crystal; space group; method; magnetic moment per atom [μ_B/atom]
NbInO3; R-3, rhombohedral; r2SCAN+rVV10; 0.0
Ca3MgFe2C6O18; P-1, triclinic; r2SCAN+U; 0.0
N-melilite (Y2Si3O3N4); -; r2SCAN; 0.0
Cr3Ta4; P6/mmm, hexagonal; r2SCAN; 0.0
SnZnAg2Se2S2; C2, monoclinic; r2SCAN+rVV10; 0.0
La2C3N6; R-3c, rhombohedral; r2SCAN; 0.0
La3Si2O; P-1, triclinic; r2SCAN+rVV10; 0.1
Zr8Ge7OsO32; C2, monoclinic; r2SCAN; 0.0